First-principles data

HSE06 predicts that monoclinic AgCu2In5 (Cm) (-2.4% (001) biaxial strain, out-of-plane dimension fixed) (remark: doubtful: the k-mesh, or the interpolation on it, may be too coarse) has a density of electronic states g(E) within roughly 0.2 eV on either side of the Fermi level of 0.273 states/eV per atom.
LDA gives trigonal InAlB2N4 (P3m1) a heat of formation of -0.66 eV/atom.
PBEsol gives orthorhombic UCo2Ni2Sn (Imm2) (ε_biax = +2.4% in the (100) plane) a volume of 14.0 Å3/atom.
SOGGA11 gives orthorhombic Mg2AgAlS4 (Aem2) an electron effective mass of 0.25 mₑ.
WC gives orthorhombic ScPtCoCu (Pmmm) (remark: doubtful: it includes the strain energy of another functional's geometry) a heat of formation of -0.51 eV/atom.
HSE06 gives monoclinic Mg2PbO4 (C2/m) (remark: doubtful) a mh* (harmonic average over directions) of 0.871 mₑ.
HSE06 gives tetragonal CuSnSb2 (I-42d) a calculated bandgap energy of 0.00 eV.
r2SCAN predicts that VMoAlGe3 (Cm) (on the lattice of VMoSiGe3) has a mean NN distance of 2.621 angstrom and an avg. NN distance at the Al site (10 neighbors) of 2.679 angstrom.
GAM gives rhombohedral Pb3Sn2SSe4 (R3m) (remark: doubtful: the cells may differ in a second way, such as a distortion that only some of them made, so their differences needn't come from the stated change) a volume of 32.5 Å3/atom.
PBEsol+DMFT gives tetragonal Mn2CoAl3 (P4/mmm) (ε_biax = +3% in the (001) plane) a long-time d-shell moment in the paramagnet (maximum over sites) of 2.015 μ_B and a largest equal-time local magnetic moment of any d shell of 2.601 μ_B.
HSE06 gives monoclinic TiMn2Te6 (C2/m) (+1.5% shear, axes [010] and [001]) a calculated bandgap energy of 0.00 eV.
r2SCAN+rVV10 predicts that monoclinic HfRe2S3Se2Te (Cm) has a lattice constant a of 17.17 angstrom, a cell parameter along the b axis of 3.344 angstrom, a lattice parameter c of 6.809 angstrom, a density ρ of 8.306 g/cm^3, a mean NN distance of 2.470 angstrom and a lattice parameter β (conventional cell) of 107.5 degrees.
r2SCAN gives monoclinic CsIBr6 (C2/m) a calculated bandgap energy of 1.33 eV.
r2SCAN gives cubic NiP2 (Pa-3) a speed of sound (longitudinal, polycrystalline) of 7.871 km/s, a transverse elastic wave velocity in the polycrystal of 4.806 km/s and a ΘD (elastic) of 665.4 K.
PBEsol predicts that tetragonal Ni5Sn2 (P4/mmm) (remark: without LO-TO splitting) has a highest-frequency Γ mode without LO–TO splitting of 262 cm^-1.
LDA gives hexagonal WSSe (P-6m2) (ε_biax = -1% in the (0001) plane) (remark: doubtful) an electron effective mass of 0.43 mₑ.